Simulation summary

With PBEsol+SOC, we obtain for MgCd3SeTe3 (P3m1) a calculated minimum direct band gap of 0.230 eV.
Calculations on ScInN2 (Pmmn) with HSE12 yield a calculated minimum direct band gap of 3.496 eV.